DFT results

At the r²SCAN level, Sn_Al in B2 nickel monoaluminide (substituted fraction x = 1/16) shows a D(E) averaged from about 0.4 eV below to about 0.4 eV above EF of 0.403 states/eV per atom. According to r²SCAN+rVV10, GaGe2SbTe5 (space group P3m1) has a D(E) averaged from about 0.4 eV below to about 0.4 eV above EF of 0.329 states/eV per atom. According to PBE, neutral V_Ru in B2 ruthenium monoaluminide (space group Pm-3m) (32-atom host supercell) has a D(E) averaged from about 0.4 eV below to about 0.4 eV above EF of 0.737 states/eV per atom. According to vdW-DF, VMoS4 (space group P-1) has a D(E) averaged from about 0.4 eV below to about 0.4 eV above EF of 0.598 states/eV per atom. According to PBEsol, TaWCN (space group Cm) has a D(E) averaged from about 0.4 eV below to about 0.4 eV above EF of 0.107 states/eV per atom and a mixing energy relative to TaWN2 and TaWC2 in the Pmm2 structure of -179.4 meV/atom. According to PBE, neutral V_W in WNb2 (space group P-3m1) (27-atom supercell under +1% (0001) biaxial strain ({111} of the parent cubic lattice)) has a D(E) averaged from about 0.4 eV below to about 0.4 eV above EF of 1.012 states/eV per atom. According to LDA, Ga_Si (next to 2 C) in Si4C3Ge (space group Pmm2) (substituted fraction x = 1/16) has a D(E) averaged from about 0.4 eV below to about 0.4 eV above EF of 0.072 states/eV per atom. According to PBE+D3(BJ), NbWS2Se2 (space group Cm) has a D(E) averaged from about 0.4 eV below to about 0.4 eV above EF of 0.430 states/eV per atom and a mixing energy relative to WSSe and NbSSe in the Cm structure of 0.766 meV/atom.